DFT results

## Ge3Sn3N8 (Pm)
MACE-MPA-0 (machine-learned potential) results
B0: 146 GPa